## RbCdInF6 [Imma, no. 74]
r2SCAN meta-GGA results
average Bader charge of Rb: 0.95 e
average Bader charge of Cd: 1.51 e
average Bader charge of In: 2.20 e
average Bader charge of F: -0.78 e

## CaMgF4 [C2/c, no. 15]
r2SCAN meta-GGA results
volume: 12.2 A^3/atom

## CaLaV2O6 [Pm, no. 6]
HSE06 hybrid DFT results
calculated Eg (direct): 1.75 eV

## Mg6In5Bi [Immm, no. 71]
r2SCAN meta-GGA results
electronic density of states N(EF) with SO coupling: 0.36 per eV per atom

## silver tetrabromoaluminate [P-42c, no. 112]
r2SCAN+rVV10 results
volume: 31.8 A^3/atom

## SrFe6Ge6 [P6/mmm]
r2SCAN meta-GGA results
reflectivity (450 nm): 50 %
reflectivity (550 nm): 50 %
reflectivity (633 nm): 49 %
reflectivity (650 nm): 50 %

## PdRhF6 [R-3]
r2SCAN shifted to the HSE06 gap results
n(E ⊥ c) at 589 nm: 2.28
refractive index along the c axis at 589 nm: 3.01

## YZnGa [P-6m2, no. 187]
r2SCAN meta-GGA results
interband contribution to ε2 at 3 eV: 11
interband contribution to ε2 at 5 eV: 10